Computed values

Calculations on vacancy-assisted Sc migration in W2C (ditungsten carbide) (P-31m) (on the W sublattice, in a pair with one W vacancy) with RPBE on r2SCAN geometries (remark: the same calculation in r2SCAN missed its lab check) yield an extrinsic diffusion activation energy (fixed vacancy concentration) of 3.07 eV.